RPBE run on silicon substituted for titanium at the (113) twin boundary in C54-structured TiSi2, one antisite atom per 0.72 nm², with a the shortest axis and c the longest (remark: not checked against measurements; the antisite atom relaxes over 1 Å off that site) finished: segregation energy from a substitutional site in bulk TiSi2 (negative if bound) (most stable site) = -2.10 eV